First-principles data

When the reaction MoO2Cl2 → MoO2Cl* + Cl* at a full inhibitor layer of bis(dimethylamino)dimethylsilane (bound by SiMe2(NMe2)2 + H* → SiC4H12N* + C2H7N; 1.7 per nm²), less one molecule per cell, on amorphous HfO2 with 6.7 OH per nm² (1.19 nm² cell) is calculated with optB88-vdW//r2SCAN+rVV10 (remark: not checked against measurements; in the adsorbed product the ligand only bridges to the surface; one patch of a glass that a learned potential made), the reaction energy from the separated reactants to the adsorbed products is -1.43 eV.
When the reaction CHO2* + H2 → HCOOH + H* at a full inhibitor layer of HCOOH (bound by HCOOH → CHO2* + ½ H2; 5.6 per nm²) on clean (100) surface of TiN (1.78 nm² cell) is calculated with RPBE//r2SCAN+rVV10 (remark: r2SCAN+rVV10 missed its lab check on layers' densities and losses), the reaction energy from the separated reactants to the adsorbed products is 1.73 eV, the overall energy change of reaction from isolated reactants to isolated products is 1.97 eV and the energy required to desorb the gaseous product is 0.24 eV.
We ran HSE06-D3(BJ)//r2SCAN+rVV10 on the reaction Mo(CO)6 → Mo(CO)5* + CO on low-cristobalite SiO₂(101) carrying 4.9 Si-H moieties per nm² (1.63 nm² cell) (remark: not checked against measurements) and found that its reaction energy from the separated reactants to the adsorbed products is 0.66 eV, its overall energy change of reaction from isolated reactants to isolated products is 0.82 eV and its energy required to desorb the gaseous product is 0.15 eV.
We ran RPBE//r2SCAN+rVV10 on the reaction HfCpCl3 → C5H4Cl3Hf* + H* (by C-H scission, on the surface's metal atoms; HfCpCl3 = trichloro(cyclopentadienyl)hafnium) on bare TaN(100), cubic phase, distorted (1.54 nm² cell) (remark: not checked against measurements; a structure isn't fully relaxed; its electronic state is in doubt; the ideal slab's distortion is peculiar to this cell) and found that its reaction energy from the separated reactants to the adsorbed products is -1.15 eV.